hexagonal ordered Sn0.5Ge0.25Si0.25 (P-6m2) / GGA-PBEsol / elastic constant C33: 122.6 GPa / elastic constant C44: 28.29 GPa / Poisson's ratio (Hill average): 0.249 / Vickers hardness (empirical estimate): 5.186 GPa / longitudinal speed of sound in a polycrystal: 4.503 km/s / transverse speed of sound in a polycrystal: 2.604 km/s
tetragonal zinc indium aluminum sulfide (ZnInAlS4) (I-4) / GGA-PBEsol / elastic constant C33: 63.15 GPa / elastic constant C44: 30.27 GPa / Poisson's ratio (Hill average): 0.265 / longitudinal speed of sound in a polycrystal: 4.507 km/s / transverse speed of sound in a polycrystal: 2.548 km/s / elastic Debye temperature: 302.2 K
BaMg2CdGa (I4mm) / GGA-PBEsol / elastic constant C33: 50.90 GPa / elastic constant C44: 22.80 GPa / Drude plasma energy (mean over directions): 4.106 eV / Drude plasma energy (in the basal plane): 3.686 eV / Drude plasma energy (along c): 4.837 eV / resistivity times mean free path, ρλ (mean over directions): 17.14 10⁻¹⁶ Ω m²
tetragonal lanthanum lutetium phosphide (LaLuP2) (P4/mmm) / HSE / elastic constant C33: 191.6 GPa / elastic constant C44: 46.26 GPa / Poisson's ratio (Hill average): 0.217 / longitudinal speed of sound in a polycrystal: 5.020 km/s / transverse speed of sound in a polycrystal: 3.019 km/s / elastic Debye temperature: 341.4 K
tetragonal SnPb3SeTe3 (P4/mmm) / GAM / elastic constant C33: 74.64 GPa / elastic constant C44: 13.12 GPa / Poisson's ratio (Hill average): 0.239 / longitudinal speed of sound in a polycrystal: 2.922 km/s / transverse speed of sound in a polycrystal: 1.711 km/s / elastic Debye temperature: 170.1 K
rhombohedral Ag2TeI6 (R-3) / LDA / elastic constant C33: 27.33 GPa / elastic constant C44: 9.61 GPa / Poisson's ratio (Hill average): 0.314
trigonal MgSrS2O8 (P-3m1) / GGA-PBEsol / elastic constant C33: 92.49 GPa / elastic constant C44: 37.38 GPa / Poisson's ratio (Hill average): 0.280 / longitudinal speed of sound in a polycrystal: 6.126 km/s / transverse speed of sound in a polycrystal: 3.388 km/s / elastic Debye temperature: 476.1 K
trigonal intermetallic Y2ZnGa3 (P3m1) / GGA-PBEsol / elastic constant C33: 91.33 GPa / elastic constant C44: 72.19 GPa / Drude plasma energy (mean over directions): 3.596 eV / Drude plasma energy (in the basal plane): 3.835 eV / Drude plasma energy (along c): 3.062 eV / resistivity times mean free path, ρλ (mean over directions): 17.04 10⁻¹⁶ Ω m²
Mg3Pt2In (P4/mmm) / LDA / elastic constant C33: 114.7 GPa / elastic constant C44: 25.80 GPa / Poisson's ratio (Hill average): 0.297 / longitudinal speed of sound in a polycrystal: 3.855 km/s / transverse speed of sound in a polycrystal: 2.071 km/s / elastic Debye temperature: 267.9 K
tetragonal intermetallic IrNiCu4 (P4/mmm) / GGA-PBEsol / elastic constant C33: 219.0 GPa / elastic constant C44: 119.4 GPa / Drude plasma energy (mean over directions): 5.707 eV / Drude plasma energy (in the basal plane): 6.404 eV / Drude plasma energy (along c): 3.960 eV / resistivity times mean free path, ρλ (mean over directions): 7.541 10⁻¹⁶ Ω m²
hexagonal yttrium vanadium nitride (YVN2) (P6_3/mmc) / HSE / elastic constant C33: 590.6 GPa / elastic constant C44: 149.6 GPa / Poisson's ratio (Hill average): 0.232 / longitudinal speed of sound in a polycrystal: 8.351 km/s / transverse speed of sound in a polycrystal: 4.932 km/s / elastic Debye temperature: 733.9 K
tetragonal magnesium rhodium nickel carbide (MgRh2NiC) (P4/mmm) / HISS / elastic constant C33: 353.2 GPa / elastic constant C44: 84.72 GPa / Poisson's ratio (Hill average): 0.294 / longitudinal speed of sound in a polycrystal: 6.657 km/s / transverse speed of sound in a polycrystal: 3.593 km/s / elastic Debye temperature: 521.4 K
tetragonal cadmium hafnium antimonide (CdHfSb) (P4/nmm) / GGA-PBEsol / elastic constant C33: 172.0 GPa / elastic constant C44: 33.69 GPa / Poisson's ratio (Hill average): 0.304 / longitudinal speed of sound in a polycrystal: 3.650 km/s / transverse speed of sound in a polycrystal: 1.936 km/s / elastic Debye temperature: 227.4 K
trigonal ZnPb2Se2Te (P-3m1) / GGA-PBEsol / elastic constant C33: 84.01 GPa / elastic constant C44: 24.76 GPa / Poisson's ratio (Hill average): 0.420 / longitudinal speed of sound in a polycrystal: 2.918 km/s / transverse speed of sound in a polycrystal: 1.082 km/s / elastic Debye temperature: 123.0 K
tetragonal magnesium mercury oxide (Mg4Hg3O7) (I4/mmm) / GGA-PBEsol / elastic constant C33: 133.4 GPa / elastic constant C44: 14.74 GPa / Poisson's ratio (Hill average): 0.389 / longitudinal speed of sound in a polycrystal: 4.441 km/s / transverse speed of sound in a polycrystal: 1.895 km/s / elastic Debye temperature: 279.0 K
trigonal Hf3S4Te2 (P3m1) / HSE06+D3(BJ) / elastic constant C33: 56.24 GPa / elastic constant C44: 16.63 GPa / Poisson's ratio (Hill average): 0.209
hexagonal cesium magnesium bromide (CsMgBr3) (P6_3/mmc) / GGA-PBEsol / elastic constant C33: 43.32 GPa / elastic constant C44: 1.42 GPa / Poisson's ratio (Hill average): 0.337
hexagonal WHfCS (P-6m2) / GGA-PBEsol / elastic constant C33: 342.9 GPa / elastic constant C44: 65.00 GPa / Poisson's ratio (Hill average): 0.331 / longitudinal speed of sound in a polycrystal: 5.047 km/s / transverse speed of sound in a polycrystal: 2.537 km/s / elastic Debye temperature: 355.6 K
trigonal ordered Sr0.5Ca0.5ZnSi (P-3m1) / GGA-PBEsol / elastic constant C33: 63.80 GPa / elastic constant C44: 41.06 GPa / Drude plasma energy (mean over directions): 1.920 eV / Drude plasma energy (in the basal plane): 2.170 eV / Drude plasma energy (along c): 1.284 eV / resistivity times mean free path, ρλ (mean over directions): 58.88 10⁻¹⁶ Ω m²
trigonal gallium aluminum nitride (Ga2AlN3) (P-3m1) / GGA-PBEsol / elastic constant C33: 564.4 GPa / elastic constant C44: 142.6 GPa / Poisson's ratio (Hill average): 0.217 / longitudinal speed of sound in a polycrystal: 8.572 km/s / transverse speed of sound in a polycrystal: 5.154 km/s / elastic Debye temperature: 814.7 K
tetragonal copper silver aluminum sulfide (Cu2AgAlS4) (I-42m) / GGA-PBEsol / elastic constant C33: 98.15 GPa / elastic constant C44: 23.45 GPa / Poisson's ratio (Hill average): 0.415
KRbNa2S2 (P4mm) / SOGGA11 / elastic constant C33: 22.61 GPa / elastic constant C44: 6.09 GPa / Poisson's ratio (Hill average): 0.285 / longitudinal speed of sound in a polycrystal: 3.521 km/s / transverse speed of sound in a polycrystal: 1.929 km/s / elastic Debye temperature: 203.1 K
chalcopyrite GaCuSe2 (I-42d), at 0.5 GPa / GGA-PBEsol / elastic constant C33: 97.84 GPa / elastic constant C44: 42.05 GPa / Poisson's ratio (Hill average): 0.316 / longitudinal speed of sound in a polycrystal: 4.488 km/s / transverse speed of sound in a polycrystal: 2.330 km/s / elastic Debye temperature: 279.7 K [experiment: GaCuSe2 (chalcopyrite, I-42d) at ambient pressure: Debye temperature = 275 K]
tetragonal GaCu2BTe4 (I-4) / GGA-PBEsol / elastic constant C33: 95.06 GPa / elastic constant C44: 43.38 GPa / highest zone-centre vibration of the computed cell: 491.2 cm⁻¹ / Poisson's ratio (Hill average): 0.285 / longitudinal speed of sound in a polycrystal: 4.204 km/s / transverse speed of sound in a polycrystal: 2.306 km/s